First-principles data

Rh4Cu5 [I4/mmm], Al substituting for Cu (next to 4 Cu and 8 Rh), 1 in 15 by DFT (PBEsol) → N(E) within ~0.4 eV of EF 1.069 states/eV per atom
As3 S1 Sc8 Te4 [R-3m], neutral arsenic monovacancy (V(As)), 32-atom cell by vdW-DF3-opt1 → N(E) within ~0.4 eV of EF 0.567 states/eV per atom
Fe2 Pd5 [C2/c] by DFT (PBEsol) → N(E) within ~0.4 eV of EF 0.841 states/eV per atom, spin polarization around the Fermi energy -55.15 %, arithmetic mean of the Voigt and Reuss shear moduli 61.97 GPa, Young's modulus (Voigt–Reuss–Hill average) 167.7 GPa, maximum local spin moment 3.187 μB, ν_VRH 0.353
AlB2 [P-3m1] by DFT (PBEsol) → N(E) within ~0.4 eV of EF 0.122 states/eV per atom
LaAuSi [P63/mmc], Cu substituting for Au, 25% Cu by DFT-LDA → N(E) within ~0.4 eV of EF 0.613 states/eV per atom
Hf4 S2 Se5 Te1 [P3m1], neutral antisite selenium on the sulfur sublattice (Se(S)) (site 2 of 2), 48-atom cell by r2SCAN meta-GGA → N(E) within ~0.4 eV of EF 0.135 states/eV per atom
Au2 Nb1 [P6/mmm] by HISS → N(E) within ~0.4 eV of EF 0.236 states/eV per atom
Ta2Ni5 [C2/c] by rVV10 → N(E) within ~0.4 eV of EF 0.848 states/eV per atom